Calculated properties

## wurtzite GaN, complex formed by P replacing N and an interstitial Be atom, charge +1, spin 1/2, about Cs symmetry, nucleus: Ga with 4 N at 1.94 to 2.09 Å and 1 Be at 2.40 Å, 2.4 Å from the atom with the most spin, mean of 2 alike
PBEsol on HSE06 geometries results
remark: this charge is never the stable one
nuclear quadrupole coupling constant (NQCC) of gallium-69: 29.0 MHz
net unpaired spin inside the atomic Voronoi polyhedron: 0.040 electrons